Calculated properties

Formula	Symmetry	Theory	Result
VNbO5	P4/nmm, tetragonal	PBEsol+U+D3(BJ)-ATM	static dielectric constant 24.7
KRhSe2	R3m, rhombohedral	r2SCAN meta-GGA	lattice constant a 3.840 Å; lattice constant c 21.64 Å; density 5.407 g/cm³; mean distance to the nearest neighbour 2.706 Å